{"formula": "ordered In0.75Al0.25Sb", "sg": "Pmm2", "xc": "SCAN0", "remark": "doubtful: it includes the strain energy of another functional's geometry", "relative energy E_rel (reference: I-42m ordering) [meV/atom]": 2.738}
{"formula": "Rb2ZnGeSe4", "sg": "P4/nbm", "xc": "LAK", "remark": "doubtful: it includes the strain energy of another functional's geometry", "relative energy E_rel (reference: I-42m ordering) [meV/atom]": 10.89}
{"formula": "Hg2 Li1 Te4 Tl1", "sg": "P1", "xc": "PBEsol", "relative energy E_rel (reference: I-42m ordering) [meV/atom]": 1.663}
{"formula": "Cd1 Cu2 Ge1 Se4", "sg": "P1", "xc": "SevenNet-l3i5 (machine-learned potential)", "relative energy E_rel (reference: I-42m ordering) [meV/atom]": 10.26}